Calculated properties

With r²SCAN+rVV10, we obtain for a full inhibitor layer of methanesulfonic acid (bound by MeSO3H + OH* → CH3SO3* + H2O) on amorphous HfO₂ with 6.7×10¹⁴ OH/cm² (1.19 nm² cell, 4.2 molecules per nm²) (remark: this method missed its lab check on layers' densities and losses; one patch of a glass that a learned potential made) a mean reaction energy per molecule of -0.99 eV and a reaction energy of putting back the most weakly held molecule of -0.42 eV.